First-principles data

* intermetallic Ir8Ni [I4/mmm, #139], (100) face, 8.1 Å film: DFT (r2SCAN) electronic DOS in a window of about ±0.2 eV centered on the Fermi energy 1.201 states/eV per atom
* intermetallic Ru4RhAl5, (110)-oriented film, about 9 Å thick ({310} on the underlying cubic axes), with In for the outermost Al: hybrid DFT (HSE06) electronic DOS in a window of about ±0.2 eV centered on the Fermi energy 0.448 states/eV per atom
* Sc3SeS2 [Immm], (001) surface, 16.7 Å film: DFT (PBEsol) electronic DOS in a window of about ±0.2 eV centered on the Fermi energy 0.632 states/eV per atom
* intermetallic Mg5PdAg4, (101)-oriented film, about 13 Å thick ({510} on the underlying cubic axes), with Au for the outermost Ag: hybrid DFT (HSE06) electronic DOS in a window of about ±0.2 eV centered on the Fermi energy 0.271 states/eV per atom
* hafnium molybdenum nitride HfMo2N3 [P6322, #182], (10-10) face, 4.3 Å film: r2SCAN+SOC electronic DOS in a window of about ±0.2 eV centered on the Fermi energy 0.582 states/eV per atom
* intermetallic MnAu2Zn, (110)-oriented film, about 9 Å thick, with Pt for the outermost Au: GAM electronic DOS in a window of about ±0.2 eV centered on the Fermi energy 0.454 states/eV per atom, spin polarization near E_F -15.05 %, maximum atom-resolved spin moment 4.260 μB
* hafnium titanium telluride HfTiTe4 [P2/m, #10]: HSE06+D3(BJ) electronic DOS in a window of about ±0.2 eV centered on the Fermi energy 0.208 states/eV per atom
* scandium zirconium nitride Sc3Zr2N4 [R-3m, #166], (10-11) face, 11.0 Å film: DFT (PBEsol) electronic DOS in a window of about ±0.2 eV centered on the Fermi energy 0.512 states/eV per atom
* intermetallic Pd2CuIn4 [R-3m, #166], (10-11) face, 10.9 Å film: HSEsol electronic DOS in a window of about ±0.2 eV centered on the Fermi energy 0.323 states/eV per atom
* PdYBC [P4/nmm, #129], (100) face, 11.1 Å film: r2SCAN+D3(BJ) electronic DOS in a window of about ±0.2 eV centered on the Fermi energy 0.209 states/eV per atom
* iridium gallium germanide IrGaGe2 [Cmcm, #63]: OFR2 electronic DOS in a window of about ±0.2 eV centered on the Fermi energy 0.203 states/eV per atom
* Au2Al [I41/amd]: v2-sregTM electronic DOS in a window of about ±0.2 eV centered on the Fermi energy 0.308 states/eV per atom
* B2 TcV, (110) face, 4.2 Å film: DFT (PBEsol) electronic DOS in a window of about ±0.2 eV centered on the Fermi energy 1.159 states/eV per atom
* Co2AsTe2 [P63/mmc, #194], nanosheet, 1 layer: HSE06+D3(BJ) electronic DOS in a window of about ±0.2 eV centered on the Fermi energy 0.159 states/eV per atom
* ZrTa3Ga2 [Fmm2]: DFT (PBEsol) electronic DOS in a window of about ±0.2 eV centered on the Fermi energy 0.492 states/eV per atom, Hill-averaged shear modulus G_H 113.3 GPa, Hill-averaged Young's modulus 280.8 GPa, ν_VRH 0.239, v_L (polycrystal) 5.147 km/s, aggregate shear-wave velocity V_S 3.013 km/s
* intermetallic CaAg2In [P63/mmc, #194], (10-10) face, 12.3 Å film: SOGGA electronic DOS in a window of about ±0.2 eV centered on the Fermi energy 0.483 states/eV per atom
* Au2Ga2Sn [P63/mmc], (0001) surface, 19.1 Å film: HISS (remark: doubtful) electronic DOS in a window of about ±0.2 eV centered on the Fermi energy 0.276 states/eV per atom
* AlSnS2 [I4/mcm]: DFT (PBEsol) electronic DOS in a window of about ±0.2 eV centered on the Fermi energy 0.334 states/eV per atom
* intermetallic TaNb6Co6 [R-3m, #166], (10-11) face, 12.6 Å film: DFT (r2SCAN) electronic DOS in a window of about ±0.2 eV centered on the Fermi energy 1.189 states/eV per atom
* MgLaAu2Zn2 [P-3m1], (11-20) surface, 4.5 Å film: DFT (PBEsol) electronic DOS in a window of about ±0.2 eV centered on the Fermi energy 0.744 states/eV per atom
* intermetallic La3Pt2CuIn3 [P-62m, #189], (10-10) face, 20.0 Å film: AM05 electronic DOS in a window of about ±0.2 eV centered on the Fermi energy 0.708 states/eV per atom
* magnesium nickel germanide MgNi6Ge6 [P6/mmm, #191], (10-11) face, 7.6 Å film: r2SCAN+rVV10 electronic DOS in a window of about ±0.2 eV centered on the Fermi energy 0.464 states/eV per atom
* strontium palladium phosphide SrPdP [P-6m2, #187]: MS-PBEl electronic DOS in a window of about ±0.2 eV centered on the Fermi energy 0.423 states/eV per atom, avg. Fermi velocity v_F 6.258 10⁵ m/s
* barium lutetium tungsten oxide Ba2LuWO6 [Fm-3m, #225]: DFT (r2SCAN) electronic DOS in a window of about ±0.2 eV centered on the Fermi energy 0.305 states/eV per atom